{"formula": "the gas-phase reaction [GaI]2 → 2 GaI", "xc": "r2SCAN-D4//PBE0-D3(BJ)", "ΔH_298K of dissociation [kJ/mol]": 68.9}
{"formula": "gas-phase reaction [Ag(OtBu)]2 → 2 Ag(OtBu)", "xc": "ωB97M-V//PBE0-D3(BJ)", "remark": "not checked against measurements", "ΔH_298K of dissociation [kJ/mol]": 191.1, "ΔGr at 298 K and 1 bar [kJ/mol]": 137, "ΔGr at 500 K and 1 bar [kJ/mol]": 97, "ΔGr at 700 K and 1 bar [kJ/mol]": 57}
{"formula": "gas-phase reaction [Zn(SiH3)2]2 → 2 Zn(SiH3)2", "xc": "PBE0-D3(BJ)", "remark": "not checked against measurements", "ΔH_298K of dissociation [kJ/mol]": 36.9, "entropy of reaction, ΔS_rxn (T = 298 K, P = 1 bar) [J/(mol K)]": 128}
{"formula": "gas-phase reaction [InEtCl2]2 → 2 InEtCl2", "xc": "PBE0-D3(BJ)", "ΔH_298K of dissociation [kJ/mol]": 134.7, "entropy of reaction, ΔS_rxn (T = 298 K, P = 1 bar) [J/(mol K)]": 199}
{"formula": "gas-phase reaction [GaCl2(NEt2)]2 → 2 GaCl2(NEt2)", "xc": "ωB97M-V//PBE0-D3(BJ)", "remark": "not checked against measurements", "ΔH_298K of dissociation [kJ/mol]": 245.8, "ΔGr at 298 K and 1 bar [kJ/mol]": 173, "ΔGr at 500 K and 1 bar [kJ/mol]": 127, "ΔGr at 700 K and 1 bar [kJ/mol]": 83}
{"formula": "gas-phase reaction [PbCl2]2 → 2 PbCl2", "xc": "PBE0-D3(BJ)", "remark": "not checked against measurements", "ΔH_298K of dissociation [kJ/mol]": 126.7, "entropy of reaction, ΔS_rxn (T = 298 K, P = 1 bar) [J/(mol K)]": 170}
{"formula": "gas-phase reaction [ZnMe(vinyl)]2 → 2 ZnMe(vinyl)", "xc": "CCSD(T)//PBE0-D3(BJ)", "remark": "not checked against measurements; the dimer is a loose pair", "ΔH_298K of dissociation [kJ/mol]": 37.4}
{"formula": "the gas-phase reaction [InMe2(OiPr)]2 → 2 InMe2(OiPr)", "xc": "r2SCAN-D4//PBE0-D3(BJ)", "remark": "not checked against measurements", "ΔH_298K of dissociation [kJ/mol]": 210.9}
{"formula": "gas-phase reaction [Cu(OH)]2 → 2 Cu(OH)", "xc": "ωB97M(2)//PBE0-D3(BJ)", "remark": "not checked against measurements", "ΔH_298K of dissociation [kJ/mol]": 212.0}
{"formula": "gas-phase reaction [BCl2(NEt2)]2 → 2 BCl2(NEt2)", "xc": "PBE0-D3(BJ)", "remark": "not checked against measurements", "ΔH_298K of dissociation [kJ/mol]": 37.6, "entropy of reaction, ΔS_rxn (T = 298 K, P = 1 bar) [J/(mol K)]": 252}
{"formula": "the gas-phase reaction [BaF2]2 → 2 BaF2", "xc": "CCSD(T)//PBE0-D3(BJ)", "remark": "not checked against measurements", "ΔH_298K of dissociation [kJ/mol]": 242.8}
{"formula": "gas-phase reaction Mn2(CO)10 → 2 Mn(CO)5", "xc": "ωB97M(2)//PBE0-D3(BJ)", "remark": "not checked against measurements; far from the other functionals; the dimer is a loose pair", "ΔH_298K of dissociation [kJ/mol]": 229.1}
{"formula": "gas-phase reaction [AlHMe2]2 → 2 AlHMe2", "xc": "ωB97M(2)//PBE0-D3(BJ)", "remark": "not checked against measurements", "ΔH_298K of dissociation [kJ/mol]": 141.6}
{"formula": "gas-phase reaction [Y(SiMe3)3]2 → 2 Y(SiMe3)3", "xc": "ωB97M(2)//PBE0-D3(BJ)", "remark": "not checked against measurements", "ΔH_298K of dissociation [kJ/mol]": 380.7}
{"formula": "the gas-phase reaction Cu2I2 → 2 CuI", "xc": "ωB97M-V//PBE0-D3(BJ)", "remark": "not checked against measurements", "dissociation enthalpy (T = 298 K) [kJ/mol]": 223.0}
{"formula": "gas-phase reaction [Bi(OMe)3]2 → 2 Bi(OMe)3", "xc": "CCSD(T)//PBE0-D3(BJ)", "remark": "not checked against measurements", "ΔH_298K of dissociation [kJ/mol]": 84.8}
{"formula": "the gas-phase reaction [BMe2(NEtMe)]2 → 2 BMe2(NEtMe)", "xc": "r2SCAN-D4//PBE0-D3(BJ)", "remark": "not checked against measurements", "ΔH_298K of dissociation [kJ/mol]": 25.3}
{"formula": "the gas-phase reaction [InCl2(NEtMe)]2 → 2 InCl2(NEtMe)", "xc": "PBE0-D3(BJ)", "remark": "not checked against measurements", "ΔH_298K of dissociation [kJ/mol]": 242.4, "entropy of reaction, ΔS_rxn (T = 298 K, P = 1 bar) [J/(mol K)]": 225}
{"formula": "gas-phase reaction [MoCl4]2 → 2 MoCl4", "xc": "ωB97M(2)//PBE0-D3(BJ)", "remark": "not checked against measurements; a ground state's spin is unsure", "ΔH_298K of dissociation [kJ/mol]": 58.5}
{"formula": "the gas-phase reaction [GaCl2(OAc)]2 → 2 GaCl2(OAc)", "xc": "CCSD(T)//PBE0-D3(BJ)", "remark": "not checked against measurements", "ΔH_298K of dissociation [kJ/mol]": 106.9}
{"formula": "gas-phase reaction [In(vinyl)Cl2]2 → 2 In(vinyl)Cl2", "xc": "ωB97M-V//PBE0-D3(BJ)", "remark": "not checked against measurements", "ΔH_298K of dissociation [kJ/mol]": 125.2, "ΔGr at 298 K and 1 bar [kJ/mol]": 72, "ΔGr at 500 K and 1 bar [kJ/mol]": 34, "ΔGr at 700 K and 1 bar [kJ/mol]": -5}
{"formula": "gas-phase reaction [AlH3]2 → 2 AlH3", "xc": "CCSD(T)//PBE0-D3(BJ)", "remark": "not checked against measurements", "ΔH_298K of dissociation [kJ/mol]": 145.0}
{"formula": "the gas-phase reaction Al2H2(CH3)4 → 2 AlH(CH3)2", "xc": "ωB97M-V//PBE0-D3(BJ)", "remark": "not checked against measurements", "dissociation enthalpy (T = 298 K) [kJ/mol]": 139.2}
{"formula": "gas-phase reaction [BeH2]2 → 2 BeH2", "xc": "r2SCAN-D4//PBE0-D3(BJ)", "remark": "not checked against measurements", "ΔH_298K of dissociation [kJ/mol]": 144.5}